First-principles data

According to r2SCAN+rVV10, BaTm2S4 [Pnma] has a vibrational free energy (50 K) of 32 meV/atom, a vibrational free energy (100 K) of 28 meV/atom, a vibrational free energy (200 K) of 10 meV/atom, a vibrational free energy (298 K) of -20 meV/atom, a vibrational free energy (600 K) of -153 meV/atom and a vibrational free energy (1000 K) of -388 meV/atom.

According to r²SCAN, TaPt2 [Cmcm] has a vibrational free energy (50 K) of 20 meV/atom, a vibrational free energy (100 K) of 14 meV/atom, a vibrational free energy (200 K) of -12 meV/atom, a vibrational free energy (298 K) of -50 meV/atom, a vibrational free energy (600 K) of -210 meV/atom and a vibrational free energy (1000 K) of -482 meV/atom.